Simulation summary

PtAlSn (F-43m) by r2SCAN+rVV10 -> ρ 9.73 g/cm3, energy above the convex hull of competing phases 44 meV/atom, cohesion energy 5.11 eV atom⁻¹, electronic density of states at the Fermi level N(EF) 0.33 per eV per atom
Ti3O4 (I41md) by r2SCAN+U -> ρ 4.29 g/cm3, energy above the convex hull of competing phases 56 meV/atom
orthorhombic CuGeO3 by r2SCAN+U -> ρ 5.07 g/cm3, energy above the convex hull of competing phases 19 meV/atom; vs measured: density = 5.11 g/cm³
ScHfNb2N4 (P-3m1) by r2SCAN -> ρ 8.80 g/cm3, energy above the convex hull of competing phases 74 meV/atom, cohesion energy 6.98 eV atom⁻¹, electronic density of states at the Fermi level N(EF) 0.39 per eV per atom
LiCuCl4 (P21/c) by r2SCAN+U+rVV10 -> ρ 2.90 g/cm3, energy above the convex hull of competing phases 68 meV/atom
LiBC (P63/mmc) by r2SCAN -> ρ 2.17 g/cm3, energy above the convex hull of competing phases -87 meV/atom, cohesion energy 5.58 eV atom⁻¹
Sc3MnCo4Ru4Al4 (P-43m) by r2SCAN -> ρ 7.09 g/cm3, energy above the convex hull of competing phases 42 meV/atom, cohesion energy 5.11 eV atom⁻¹, electronic density of states at the Fermi level N(EF) 0.63 per eV per atom
Ba7Ru8O24 (Pm-3m) by r2SCAN -> ρ 7.03 g/cm3, energy above the convex hull of competing phases 59 meV/atom, cohesion energy 5.31 eV atom⁻¹, electronic density of states at the Fermi level N(EF) 0.16 per eV per atom
CoNiSi4 (I41/amd) by r2SCAN -> ρ 5.04 g/cm3, energy above the convex hull of competing phases -29 meV/atom, cohesion energy 5.10 eV atom⁻¹, electronic density of states at the Fermi level N(EF) 0.17 per eV per atom
NiPt3Ge4Te4 (R3) by r2SCAN+rVV10 -> ρ 9.98 g/cm3, energy above the convex hull of competing phases 46 meV/atom, cohesion energy 4.52 eV atom⁻¹, electronic density of states at the Fermi level N(EF) 0.05 per eV per atom
Zr2CI2 (P-3m1) by r2SCAN+D4 -> ρ 6.40 g/cm3, energy above the convex hull of competing phases 10 meV/atom, electronic density of states at the Fermi level N(EF) 0.15 per eV per atom
LiPdF5 (C2/c) by r2SCAN -> ρ 4.12 g/cm3, energy above the convex hull of competing phases 54 meV/atom, cohesion energy 3.35 eV atom⁻¹
SiC (Cmc21) by r2SCAN -> ρ 3.19 g/cm3, energy above the convex hull of competing phases 34 meV/atom, cohesion energy 6.41 eV atom⁻¹; vs measured: SiC (6H, 15R and 3C mixture): density = 3.22 g/cm³ (ceramic, hot-pressed, mixed polytypes); SiC (β, F-43m): cohesive energy = 1227 kJ/mol (0 K, from formation enthalpies)
wurtzite LiF (P63mc) by r2SCAN -> ρ 2.19 g/cm3, energy above the convex hull of competing phases 32 meV/atom, cohesion energy 4.37 eV atom⁻¹; vs measured: LiF (NaCl type, Fm-3m): cohesive energy = 4.42 eV per atom; LiF (phase not stated): density = 2.64 g/cm³ (single crystal, 4 K)
BaRh2Ge2 (I4/mmm) by r2SCAN -> ρ 7.58 g/cm3, energy above the convex hull of competing phases -102 meV/atom, cohesion energy 4.96 eV atom⁻¹, electronic density of states at the Fermi level N(EF) 0.22 per eV per atom
Sr4LaPt2 (P-1), spin-unpolarized by r2SCAN -> ρ 5.78 g/cm3, cohesion energy 3.89 eV atom⁻¹, electronic density of states at the Fermi level N(EF) 0.818 per eV per atom